First-principles data

1. monoclinic Hg1 Nb2 O9 Pb3 (#8): r²SCAN heat of formation -1.94 eV/atom
2. GaMoN2 (P63mc): r²SCAN theoretical density 7.42 g/cm³, energy above the convex hull of competing phases 383 meV/atom, cohesive energy of the solid 4.73 eV/atom, density of states at the Fermi level 0.36 per eV per atom
3. tetragonal Al3 Ga3 Nb2 (112) surface (#115): r²SCAN surface energy 1.63 J/m²
4. AlB2-type hafnium diboride (10-11) surface: RPBE DFT (RPBE) adsorption energy for N* -1.38 eV
5. orthorhombic neodymium manganite (100) surface: r²SCAN surface energy 1.09 J/m²
6. Zr3Te (I-4): r2SCAN+rVV10 elongation ratio of the Wulff shape 1, equilibrium morphology flatness 1.11, surface area fraction of the dominant form on the equilibrium crystal shape 27 %, average surface energy γ_avg of the Wulff particle 1.58 J/m², nanoparticle formation energy (size 5 nm) -0.323 eV/atom, particle sphericity from the Wulff construction 0.97
7. triclinic Ge5 O24 Si1 Zn12 (#1): r2SCANh net magnetization 0.00 Bohr magnetons per atom
8. orthorhombic Ni2 W1 (#71): revTPSS net magnetization 0.00 Bohr magnetons per atom